Computed values

1. Ba$_{2}$Bi$_{2}$O$_{2}$Te$_{3}$ (space group #12): r2SCAN+rVV10 and r2SCAN strongest infrared line 468 cm-1, strongest infrared line's intensity 1917 km/mol, total infrared intensity 5528 km/mol, highest polar longitudinal frequency 532 cm-1
2. rubidium tetrathiotungstate (space group #62): r2SCAN+rVV10 isochoric specific heat at 298 K 0.330 J/(g K)
3. Rb$_{2}$LiCoH$_{6}$ (space group #164), T = 300 K: DFT (r2SCAN) median speed (heat carriers along the best direction) 3.7 km/s, median lifetime (heat carriers along the best direction) 3.5 ps
4. BaAu$_{2}$S$_{2}$ (space group #141), T = 300 K: r2SCAN+rVV10 lattice thermal conductivity within one 100 nm grain (a) 1.6 W/(m K), lattice thermal conductivity within one 100 nm grain (b) 1.6 W/(m K), lattice thermal conductivity within one 100 nm grain (c) 0.84 W/(m K)
5. SrNp$_{2}$F$_{12}$ (space group #140): DFT (r2SCAN) isochoric specific heat at 298 K 0.411 J/(g K)
6. perovskite lanthanum rhodium oxide: DFT (r2SCAN) (remark: without LO-TO splitting) highest zone-center phonon frequency 604 cm-1
7. Ca$_{2}$MgBiN (space group #123), hole carriers: HSE06 with spin–orbit coupling Seebeck coefficient at 900 K (doping 1e+18 per cm³) 6 μV/K, Seebeck coefficient at 900 K (doping 1e+19 per cm³) 16 μV/K, Seebeck coefficient at 900 K (doping 1e+20 per cm³) 71 μV/K, Seebeck coefficient at 900 K (doping 1e+21 per cm³) 50 μV/K
8. Mg$_{2}$CdZn$_{2}$Se$_{5}$ (space group #44): r2SCAN+rVV10 formation energy -1.04 eV/atom